crystal & symmetry & system & functional & remark & isotropic component of the germanium-73 hyperfine tensor [MHz] & anisotropic ⁷³Ge hyperfine coupling constant b (A∥ = a + 2b) [MHz] \\
\hline
diamond-cubic Ge & Fd-3m & interstitial Ti, at the measured lattice, charge +2, spin 1, about C3v symmetry, nucleus: Ge with 4 Ge at 2.44 to 2.45 Å, 5.02 Å from the atom with the most spin, mean of 3 alike & PBEsol on HSE06 geometries & the isotropic part lacks core polarization & -8.50 & -0.08 \\
rutile GeO2 & P42/mnm & As on Ge's site next to a vacancy of Ge, charge -2, spin 1/2, about C1 symmetry, nucleus: Ge with 6 O at 1.87 to 1.92 Å, 1.92 Å from the atom with the most spin & r2SCAN on HSE06 geometries & the isotropic part lacks core polarization & 11.0 & 0.29 \\
zinc blende Si$_{0.5}$Ge$_{0.5}$ & #216 & silicon-site silver (Ag$_{Si}$), an ordered alloy, charge -2, spin 1/2, about C1 symmetry, nucleus: Ge with 3 Si at 2.36 to 2.40 Å and 1 Ag at 2.46 Å, 3.93 Å from the atom with the most spin & DD-PBE0 on HSE06 geometries & the isotropic part lacks core polarization & -29.3 & -4.63 \\